{"formula": "(110) surface of non-polar orthorhombic (Pbcn) ZrO2", "case": "bare, lowest termination found", "xc": "r2SCAN+rVV10", "remark": "not checked against measurements; the Pbcn crystal isn't quite a minimum", "surface energy [J/m²]": 1.66}
{"formula": "(110) surface of non-polar orthorhombic (Pbcn) HfO2", "case": "with water at a chemical potential of -1.5 eV from a free molecule's energy at 0 K, lowest termination found", "xc": "r2SCAN+rVV10", "remark": "this method missed its lab check", "surface energy [J/m²]": 1.30}
{"formula": "(100) surface of rutile (P42/mnm) TiO2", "case": "with water at a chemical potential of -1.0 eV from a free molecule's energy at 0 K, lowest termination found", "xc": "r2SCAN+rVV10", "remark": "this method missed its lab check", "surface energy [J/m²]": 0.94}
{"formula": "surface of polar Pca21 Hf0.5Zr0.5O2 cut parallel to the (001) plane", "case": "polar axis c, bare, lowest termination found, mean of both sides, with O²⁻ added on the polarization's positive face and O²⁻ taken off on its negative one", "xc": "r2SCAN+rVV10", "remark": "not checked against measurements", "surface energy [J/m²]": 2.22}